With AM05, we obtain for ScTaAu8 (P4/m) (remark: doubtful: it includes the strain energy of another functional's geometry) an enthalpy of formation of -0.33 eV per atom.

Calculations on the (11-20) surface of HgAsP (R3m) (5.1 Å film) with LDA (remark: doubtful: it includes the strain energy of another functional's geometry) yield a surface formation energy of 0.46 J/m2.

Calculations on CuNiCo6Al4 (I4/mmm) with LDA yield a net spin moment of 0.24 μB/atom.

With PBEsol, we obtain for IrGaO4 (I4_1md) a bulk modulus B_0 of 240 GPa.

With PBEsol, we obtain for the (110) surface plane of ScNbP (Pnma) (9.4 Å film) a D(E) averaged from about 0.2 eV below to about 0.2 eV above E_F of 0.672 states/eV per atom.

Calculations on Ge3Se4 (C2/m) with r2SCAN yield a D(E) averaged from about 0.2 eV below to about 0.2 eV above E_F of 0.344 states/eV per atom.

Calculations on Ti3Rh2Pt2 (C2/m) with SG4 yield an enthalpy of formation of -0.83 eV per atom.

Calculations on Si substituting for In (6-fold site) in Ba2In2O5 (Ima2) (1 in 8) with BLYP (remark: doubtful: it includes the strain energy of another functional's geometry) yield a substitution energy of -1.64 eV.

With PET-OMat-S (machine-learned potential), we obtain for Ni7Al (I4/mmm) a lowest optical phonon frequency at Γ (imaginary shown as negative) of 151.2 1/cm.

With r2SCAN, we obtain for Hg substituting for Li in Na2Li2RuO4 (C2/m) (1 in 6) (remark: not the ground state; doubtful: a label or description may not fit the structure that was computed) an average distance from the impurity site to the 4 nearest atoms of 2.615 Å.

With PBEsol, we obtain for AgSn2Bi (P21/m) (remark: without LO-TO splitting) a highest optical phonon frequency at Γ of 124 1/cm.

Calculations on the (100) surface plane of Ca2PtO4 (Pbam) (5.7 Å film) with vdW-DF-C09 yield an ionization potential (IP) of 3.70 eV.